Q: What does PW91 give for an ultrathin sheet of ordered BiSbTe0.5Se2.5 (remark: doubtful: it includes the strain energy of another functional's geometry)?
A: The alloy formation energy referenced to the corresponding BiSbTe3 and BiSbSe3 sheets is 27.42 meV atom⁻¹.